Simulation summary

* amorphous InGaZnO4 of low density (5.53 g/cm³), O atom (bonded to 2 In and 1 Zn; to 3 In and 1 Zn without the defect; 3.65 Å from the defect) at interstitial H (charge +1; as a hydroxyl; nearest metals In at 2.5 Å, Zn at 2.6 Å, In at 2.6 Å, Zn at 2.7 Å and Ga at 2.9 Å): r²SCAN (remark: not checked against measurements; a learned potential made the glass; includes a lasting rearrangement of the glass; without the cell's charged background, about 0.2 eV higher per unit of positive charge; with the core hole its sign may differ) O 1s binding energy shift without final-state effects, relative to the O average in the defect-free film 0.10 eV, initial-state O 1s core-level shift (CLS) from the same atom's binding energy in the pristine structure -0.13 eV